[r²SCAN] YPb2 (Cmcm), +1.5% biaxial strain in the (100) plane (remark: doubtful): electronic density of states near the Fermi level (within about 0.2 eV) = 0.431 states/eV per atom
[BEEF-vdW] Cu2PdSc2 (#139): electronic density of states near the Fermi level (within about 0.2 eV) = 0.499 states/eV per atom
[r²SCAN] NiB4 (R-3m): electronic density of states near the Fermi level (within about 0.2 eV) = 0.159 states/eV per atom, ħω_p (directional average) = 5.819 eV, basal-plane Drude plasma energy ħω_p = 5.239 eV, bare c-axis plasma frequency ω_p,c = 6.833 eV, mean ρ_0 × λ over crystal directions = 11.37 10⁻¹⁶ Ω m², in-plane ρ_0 × λ (⊥ c) = 13.75 10⁻¹⁶ Ω m²
[r2SCAN+D4] RbF2 (#139), +3% [100] uniaxial strain, lateral dimensions fixed: electronic density of states near the Fermi level (within about 0.2 eV) = 1.370 states/eV per atom, Fermi-surface average of v_F = 1.263 10⁵ m/s, energy difference ΔE with respect to the unstrained lattice = 2.007 meV/atom, uniaxial stress (tension positive) = 1.140 GPa
[BEEF-vdW] AlPdCaSi2 (#119): electronic density of states near the Fermi level (within about 0.2 eV) = 0.224 states/eV per atom
[r²SCAN] VCsI6 (#12) (remark: doubtful: it relaxed to a cell whose proportions differ from the given one's by over 8%): electronic density of states near the Fermi level (within about 0.2 eV) = 0.419 states/eV per atom, spin polarisation of the electronic states near the Fermi level = 29.42 %, maximum spin magnetic moment on a single atom = 2.287 Bohr magnetons
[r²SCAN] CuBaO2 (#63) (remark: doubtful: a missing or small moment may come from starting with too little spin, or none): electronic density of states near the Fermi level (within about 0.2 eV) = 0.168 states/eV per atom
[r2SCAN+D3(BJ)] InB3Sb2As2 (#160): electronic density of states near the Fermi level (within about 0.2 eV) = 0.118 states/eV per atom
[rMS-RPBEl] RuNb2Ta (#216), cell parameters taken from TaV2Ru: electronic density of states near the Fermi level (within about 0.2 eV) = 0.510 states/eV per atom, Fermi-surface average of v_F = 5.736 10⁵ m/s
[GGA-PBEsol] Al2ZnCu4Ti (#123): electronic density of states near the Fermi level (within about 0.2 eV) = 0.397 states/eV per atom, Hill shear modulus = 57.33 GPa, Hill-averaged Young's modulus = 151.1 GPa, elastic tensor component C11 = 232.5 GPa, elastic tensor component C12 = 58.71 GPa, elastic tensor component C13 = 124.7 GPa
[GGA-PBEsol] InCu2 (#139): electronic density of states near the Fermi level (within about 0.2 eV) = 0.231 states/eV per atom, Fermi-surface average of v_F = 11.79 10⁵ m/s, ħω_p (directional average) = 8.114 eV, basal-plane Drude plasma energy ħω_p = 8.679 eV, bare c-axis plasma frequency ω_p,c = 6.846 eV, mean ρ_0 × λ over crystal directions = 9.664 10⁻¹⁶ Ω m²
[DFT-LDA] AgCuBa2C (#123): electronic density of states near the Fermi level (within about 0.2 eV) = 0.430 states/eV per atom
[r²SCAN] BaMgAlSn2 (I-4m2): electronic density of states near the Fermi level (within about 0.2 eV) = 0.387 states/eV per atom
[HSE] RhLaGe (#187), cell parameters taken from LaNiGe: electronic density of states near the Fermi level (within about 0.2 eV) = 0.711 states/eV per atom, Fermi-surface average of v_F = 4.251 10⁵ m/s
[HSE] VPt (P4/mmm): electronic density of states near the Fermi level (within about 0.2 eV) = 0.418 states/eV per atom, Fermi-surface average of v_F = 7.054 10⁵ m/s
[HSE] ScYCTe (#187), cell parameters taken from YScCSe: electronic density of states near the Fermi level (within about 0.2 eV) = 0.098 states/eV per atom